rock-salt PbSe (Fm-3m), interstitial Ti by r²SCAN+rVV10 => net atomic charge of Ti from Bader analysis, defect charge state +4 1.62 e, net atomic charge of Ti from Bader analysis, defect charge state +3 1.47 e, net atomic charge of Ti from Bader analysis, defect charge state +2 1.41 e